Compound & Space group & Method & Result \\
\hline
NaBiTi$_2$O$_6$ (sodium bismuth titanium oxide) & R3 & r²SCAN & volume 12 Å³ per atom \\
Cu$_2$ZrSe$_3$ (copper zirconium selenide) & C2/m & HSE & formation energy -0.9 eV per atom \\
CuHg$_2$AlS$_4$ (copper mercury aluminum sulfide) & I$\bar{4}$2m & r²SCAN & density-of-states mass of the electrons 0.12 mₑ; density-of-states mass of the holes 7.38 mₑ; electrons' least distance to the next band, among the states near their edge 2.78 eV; electron mass in the lightest direction 0.13 mₑ; electron mass in the heaviest direction 0.14 mₑ; distance from the electrons' edge to the other spin's 0.00 eV \\
CeIrSi (cerium iridium silicide) & P2$_1$3 & r²SCAN & shear modulus 18 GPa; Young's modulus 51 GPa \\